{"formula": "reactant complex of the gas-phase ligand exchange Cu(iPr-amd) + Al(CH3)2Cl → CuCl + Al(iPr-amd)(CH3)2", "case": "singlet; iPr-amd: N,N'-diisopropylacetamidinate", "xc": "ωB97X-D3(BJ)", "copper–nitrogen distance for the bond that the reaction cleaves [Å]": 1.90, "Mayer bond order of the Cu–N bond broken in the reaction": 0.64, "aluminum–chlorine distance for the bond that the reaction cleaves [Å]": 2.17, "Mayer bond order of the Al–Cl bond broken in the reaction": 1.05, "r(Cu–Cl) for the bond made in the reaction [Å]": 3.17, "Mayer bond order of the Cu–Cl bond formed in the reaction": 0.03}
{"formula": "freestanding (100)-oriented antipolar Pbca Hf0.5Zr0.5O2 thin film with a thickness of 8 cation layers", "case": "Miller indices referred to a 10.0 × 5.2 × 5.1 Å cell, alternating Hf and Zr planes, clean surface", "xc": "HSE06 on r2SCAN+rVV10 geometries", "remark": "not checked against measurements; the k-mesh can miss a band edge", "depth of the bulk conduction band minimum below the mean vacuum level of the two faces [eV]": 2.96}
{"formula": "free-standing GaS monolayer with an S adatom", "xc": "rev-vdW-DF2", "remark": "the same atoms are lower as another defect; such values missed their lab check", "E(0/-1) - E_VBM [eV]": 2.72, "E_CBM - E(0/-1) [eV]": -0.29, "ε(0/-1) − E_vac [eV]": -3.73, "E(-1/-2) - E_VBM [eV]": 2.89, "E_CBM - E(-1/-2) [eV]": -0.46, "ε(-1/-2) − E_vac [eV]": -3.56}
{"formula": "bromellite (beryllium oxide)", "case": "B on the Be site", "xc": "DD-RSH-CAM", "remark": "the host's gap may be too wide; this method missed its lab check", "E(+1/-1) - E_VBM [eV]": 8.92, "E_CBM - E(+1/-1) [eV]": 2.75}
{"formula": "an isolated pair of neutral C and Te atoms", "case": "lowest electronic state found, spin-unrestricted", "xc": "scalar-relativistic MP2", "remark": "unlike r2SCAN's", "number of spin-up minus spin-down electrons with the atoms 1 Å apart": 0.00}
{"formula": "gas-phase reaction HfI4 + Si(OSiH3)3 → HfI3 + SiI(OSiH3)3", "case": "second reactant: a molecular model of an E′ centre, which is a threefold Si with an unpaired electron; surface modeled: silica", "xc": "transition-state theory with Eckart tunneling on ωB97M-V//ωB97X-D3(BJ)", "remark": "not checked against measurements; another of the model's groups binds in the highest saddle, which may lie too low; overstated, as the saddle lies below the reactants; strong spin-orbit coupling is left out", "log10(k∞/cm³ molecule⁻¹ s⁻¹) at 100 °C": -15.5, "log10(k∞/cm³ molecule⁻¹ s⁻¹) at 200 °C": -15.7, "log10(k∞/cm³ molecule⁻¹ s⁻¹) at 300 °C": -15.8, "log10(k∞/cm³ molecule⁻¹ s⁻¹) at 400 °C": -15.8}
{"formula": "cassiterite (tin dioxide)", "case": "W on the Sn site", "xc": "HSE", "ZPL for capture of a valence-band hole (initial charge state +1) [eV]": 1.96, "Franck–Condon shift for hole capture at charge +1 [eV]": 0.89, "⟨ħω⟩ (h⁺ capture, initial q = +1) [meV]": 79, "lower bound on the Huang–Rhys factor S for hole capture in charge state +1": 11.1, "classical barrier for nonradiative hole capture in charge state +1 [eV]": 0.33, "PL band maximum ħω_max for radiative capture of a VBM hole in charge state +1 [eV]": 1.07}
{"formula": "a-SiO2 with 4.1 F/nm²", "case": "inhibitor layer of aniline (bound by aniline + F* → C6H6N* + HF), grafting density 0.7 molecules/nm², 1.45 nm² simulation cell", "xc": "r2SCAN+rVV10", "remark": "one patch of a glass that a learned potential made; the slab has a lower form; this layer may not form", "mean d(N-Si) of the bonds to the surface [Å]": 1.69, "mean Bader charge of the largest adsorbed fragment of a molecule [e]": -0.77, "μ_cell(inhibited) − μ_cell(uninhibited), positive for the positive end outward [e Å]": 0.07}
{"formula": "unimolecular gas-phase decomposition of TiCl3(OSiH3) to TiCl3 + SiH3O", "xc": "ωB97M-V//ωB97X-D3(BJ)", "remark": "not checked against measurements; unsure, as CCSD(T) disagrees", "bond dissociation energy D_0 [eV]": 4.49}
{"formula": "the reaction Ti(CH3CH(CH3)O)4* + H* → Ti(CH3CH(CH3)O)3* + CH3CH(CH3)OH* on Al-terminated Al3Ti(110)", "xc": "rev-vdW-DF2", "remark": "this method missed its lab check; the saddle is only one stage's, and another may be higher; DFT didn't follow the whole path", "Ea relative to separately adsorbed reactants [eV]": 1.92}
{"formula": "bare Mo(110) surface", "case": "reaction MoCl5 → MoCl4* + Cl* at a full inhibitor layer of methanethiol (bound by MeSH → CH3S* + ½ H2; 7.8 per nm²), in-plane cell area 1.54 nm²", "xc": "r2SCAN+rVV10", "remark": "not checked against measurements; an unconfirmed saddle", "ETS − E(separated reactants) [eV]": -1.33}
{"formula": "the gas-phase dissociative electron attachment e⁻ + TeOF3 → TeF3 + O⁻", "xc": "PBE0-D3(BJ)//ωB97X-D3(BJ)", "remark": "not checked against measurements", "thermodynamic energy threshold E_thr at 0 K [eV]": 1.55}
{"formula": "reaction N2* → 2 N* on Si-terminated HfSi(210) (axes b < c < a)", "xc": "harmonic transition-state theory on r2SCAN+rVV10//rev-vdW-DF2", "remark": "the same calculation in rev-vdW-DF2 missed its lab check on barriers", "log10 of the rate constant of the forward reaction in s⁻¹ at 200 °C": 3.8, "log10 of the rate constant of the forward reaction in s⁻¹ at 300 °C": 5.1, "log10 of the rate constant of the forward reaction in s⁻¹ at 400 °C": 6.0, "log10 of the backward rate constant in site⁻¹ s⁻¹ at 300 °C and unit coverages": -11.7, "log10 of the reactive sticking coefficient at 300 °C": -3.7}
{"formula": "hydroxylated monoclinic ZrO2(-111), with 4.5 bridging OH per nm²", "case": "reaction Ru(EtCp)(NC4H4) → Ru(NC4H4)* + EtCp* (Ru(EtCp)(NC4H4) = (ethylcyclopentadienyl)(pyrrolyl)ruthenium), 1.33 nm² cell", "xc": "optB88-vdW//r2SCAN+rVV10", "remark": "not checked against measurements", "reaction energy before product desorption, relative to the separated reactants [eV]": 1.03}
{"formula": "an SnS-type monolayer of SnTe", "case": "at +1% biaxial strain, in a form with no polar shift, on the polar form's lattice", "xc": "HSE06 on r2SCAN+rVV10 geometries", "remark": "not checked against measurements", "total-energy difference E − E(polar) [meV per 4-atom cell]": 30.95}
{"formula": "amorphous InGaZnO4 cooled from the melt at 3 K/ps", "case": "O atom (bonded to 2 Ga and 1 Zn; to 3 Ga and 1 Zn without the defect; 3.09 Å from the defect) at an O vacancy holding two H (charge +2; as one H on metal and a hydroxyl; the missing O was bonded to 2 In and 1 Ga; nearest metals Ga at 1.9 Å, In at 2.0 Å, In at 2.3 Å, Ga at 3.3 Å and Zn at 3.6 Å)", "xc": "LAK on r2SCAN geometries", "remark": "such values missed their lab check; a learned potential made the glass", "¹⁷O quadrupolar coupling constant C_Q [MHz]": 3.56}
{"formula": "an isolated pair of neutral Na and W atoms", "case": "lowest electronic state found, relative to the separate atoms", "xc": "scalar-relativistic ωB97M-V", "remark": "not checked against measurements", "interaction potential at an internuclear distance of 0.6 Å [eV]": 644.8, "interaction potential at an internuclear distance of 0.7 Å [eV]": 368.9, "interaction potential at an internuclear distance of 0.8 Å [eV]": 224.5}
{"formula": "reaction Ru(chd)(CO)3* → Ru(CO)3* + chd* on Ru(0001) precovered with 10.1 H per nm²", "case": "1.59 nm² cell, chd: 1,3-cyclohexadiene", "xc": "optB88-vdW//rev-vdW-DF2", "remark": "the same calculation in rev-vdW-DF2 missed its lab check on clean surfaces' barriers; the barrier may be too high, as the path starts above the reactants' lowest state; the search may have missed a lower arrangement of the layer; only an estimate, as no saddle converged", "reaction barrier measured from the adsorbed reactant [eV]": 1.48, "energy of the activated complex relative to the reactant in the gas phase [eV]": -1.37}
{"formula": "pristine Cu(111)", "case": "C atom (in C6H16NSi; bonded to H, N and 2 C; one of 2 alike) of reacted SiH3(NiPr2) (split into C6H16NSi (on Cu) and H (on Cu)), at a coverage of 1.14/nm²", "xc": "PBEsol ΔSCF on r2SCAN+rVV10 geometries", "remark": "its lab check passed, but had no case like this; other products may be lower; the hole is probably overscreened in this small cell; a charge-transfer final state, so the main line may lie higher", "C 1s BE (vs. EF, one-point calibration to experiment) [eV]": 286.07}
{"formula": "ScNi2", "sg": "Fd-3m", "case": "r2SCAN-relaxed structure", "xc": "HSE06 + Boltzmann transport with a constant relaxation time", "remark": "the same calculation in r2SCAN missed its lab check on Hall coefficients for a constant mean free path", "ordinary RH at 295 K (low-field limit, negative if electron-like) [×10⁻¹⁰ m³/C]": 1.95}
{"formula": "gas-phase reaction AlCl3(C2H4) → AlCl3 + C2H4", "xc": "a collision-limit estimate on CCSD(T)//PBE0-D3(BJ)", "remark": "not checked against measurements", "log10 of an upper bound on the high-pressure rate constant in s⁻¹ at 200 °C": 11.5, "log10 of an upper bound on the high-pressure rate constant in s⁻¹ at 300 °C": 12.4, "log10 of an upper bound on the high-pressure rate constant in s⁻¹ at 400 °C": 13.0}
{"formula": "α-AlF3(11-20)", "case": "reaction Al* + 3 F* + 2 SiCl4(g) → Al vacancy + AlFCl2(g) + 2 SiFCl3(g) at a top Al atom (originally bonded to 5 F), 1.39 nm² cell", "xc": "ωB97M-V//r2SCAN+rVV10", "remark": "r2SCAN+rVV10 missed its lab check on which materials etch", "total reaction energy per atom removed [eV]": 3.44}
{"formula": "a-InGaZnO (In:Ga:Zn = 4:2:3)", "case": "O atom (bonded to 1 Ga and 2 Zn; 3.33 Å from the defect) at an O vacancy holding two H (charge 0; as two H on metals; the missing O was bonded to 3 In; nearest metals In at 1.9 Å, In at 2.2 Å, In at 2.3 Å, Zn at 2.9 Å and Zn at 3.2 Å)", "xc": "r²SCAN", "remark": "such values missed their lab check; a learned potential made the glass; the sign means little, as η is near 1", "¹⁷O quadrupolar coupling constant C_Q [MHz]": 4.09, "quadrupolar asymmetry": 0.91}
{"formula": "amorphous In-Zn-O with In:Zn = 1:2", "case": "O atom (neighbours Zn at 1.91 Å (which has 4 O), Zn at 2.00 Å (4 O), In at 2.21 Å (6 O), In at 2.48 Å (7 O); 2.75 Å from the defect) with the most spin in its sphere at interstitial H (charge 0; as H on metal; nearest metals Zn at 1.7 Å, Zn at 1.8 Å, Zn at 2.9 Å, In at 3.1 Å and Zn at 3.2 Å)", "xc": "HSE06 on r2SCAN geometries", "remark": "a learned potential made the glass; this form is never the stable one in HSE06", "spin-up minus spin-down s-electron count in the atomic PAW sphere [electrons]": 0.005, "p component of the local spin magnetization in the PAW sphere [electrons]": 0.177}
{"formula": "a-HfO2 slab with 6.7 surface OH per nm²", "case": "reaction O-H* + Ru(tmm)(CO)3 → O-Ru(CO)3(tmm·H)* (Ru(tmm)(CO)3 = tricarbonyl(trimethylenemethane)ruthenium) at a full inhibitor layer of bis(dimethylamino)dimethylsilane (bound by SiMe2(NMe2)2 + H* → SiC4H12N* + C2H7N; 1.7 per nm²), less one molecule per cell,, lateral cell area 1.19 nm², under 10 Pa of gas", "xc": "transition-state theory on r2SCAN+rVV10", "remark": "not checked against measurements; one patch of a glass that a learned potential made; with estimated vibrations", "activation energy for reaction out of the adsorbed state from the Arrhenius equation at 250 °C [eV]": 1.64, "log10 of the attempt frequency for reaction from the adsorbed state in s⁻¹ at 250 °C": 11.6, "log10 of the rate constant from the adsorbed state in s⁻¹ at 250 °C": -4.1, "log10 of the backward rate constant (s⁻¹) at 250 °C": 2.1, "log10(forward TOF / s⁻¹) at 250 °C, without the back reaction": -8.3}
{"formula": "pristine (100) surface of TiN", "case": "reaction [CH3O]* + Ru(EtCp)(dmpd) → dmpd* + [CH3O]Ru(EtCp) (Ru(EtCp)(dmpd) = (2,4-dimethylpentadienyl)(ethylcyclopentadienyl)ruthenium) at a full inhibitor layer of trimethoxy(propyl)silane (bound by Si(nPr)(OMe)3 → SiC5H13O2* + CH3O*; 1.7 per nm²), less one molecule per cell,, in-plane cell area 1.78 nm²", "xc": "r2SCAN+rVV10", "remark": "not checked against measurements; from a constrained structure, not a true saddle; its electronic state is in doubt", "ETS − E(separated reactants) [eV]": 1.24, "reaction barrier from the adsorbed state [eV]": 2.31}
{"formula": "a-TiO2 slab with 4.1 surface OH per nm²", "case": "HfCl4 adsorbed on a full inhibitor layer of (dimethylamino)trimethylsilane (bound by SiMe3(NMe2) + H* → SiC3H9* + C2H7N; 3.4 per nm²), in-plane cell area 1.46 nm²", "xc": "ωB97M-V//r2SCAN+rVV10", "remark": "not checked against measurements; it binds more strongly between the inhibitors; one patch of a glass that a learned potential made", "energy of molecular adsorption, with negative values meaning bound [eV]": -0.50}
{"formula": "cobalt aluminide", "sg": "Pm-3m", "case": "self-supporting film (orientation (110), thickness 0.8 nm), 4 atomic layers thick, top surface covered by an ordered oxygen overlayer at 8.9 atoms nm⁻², T = 300 K, current ∥ [1-10]", "xc": "r2SCAN on rescaled PBEsol geometries", "remark": "not checked against measurements", "ballistic conductance per unit width [G₀/nm]": 3.97, "area-specific ballistic conductance G_bal/A [×10¹⁵ S/m²]": 0.385, "(G_bal/A)/(G_bal/A)_bulk": 1.02, "conductivity ratio σ/σ_bulk assuming equal, constant relaxation times": 0.429, "ballistic conductance normalised by that of the bare film for the same transport direction": 0.650}
{"formula": "ZrAl3-type Pd3In", "sg": "I4/mmm", "case": "r2SCAN structure", "xc": "r2SCAN + Boltzmann transport with a constant relaxation time", "remark": "this method missed its lab check on Hall coefficients for a constant mean free path", "ordinary Hall coefficient R0 at 295 K in a weak field parallel to a (negative for electron-like carriers) [×10⁻¹⁰ m³/C]": 9.51, "initial slope dρ_H/dB of the ordinary Hall resistivity at 295 K for B ∥ c (negative if electron-like) [×10⁻¹⁰ m³/C]": 1.01, "orientationally averaged weak-field ordinary Hall coefficient at 295 K [×10⁻¹⁰ m³/C]": 6.67}
{"formula": "gas-phase dissociation GaMe(NMe2)2 → Ga(NMe2)2 + CH3", "xc": "r2SCAN-D4//ωB97X-D3(BJ)", "remark": "not checked against measurements", "bond dissociation energy D_0 [eV]": 2.98}
{"formula": "SiH2N(CH3)2/t-WSi2(112) (Si-terminated)", "xc": "optB88-vdW//rev-vdW-DF2", "remark": "the same calculation in rev-vdW-DF2 missed its lab check", "formation energy with CH4(g), NH3(g), SiH4(g) and H2(g) as reference species [eV]": -0.18}
{"formula": "HCOOH at the β-Si3N4(0001) surface with F and NH densities of 6.0 and 6.0 per nm²", "case": "adsorbed as the whole molecule, 0.67 per square nanometre", "xc": "rev-vdW-DF2//r2SCAN+rVV10", "remark": "not checked against measurements", "ΔE_ads (negative means binding) [eV]": -0.49}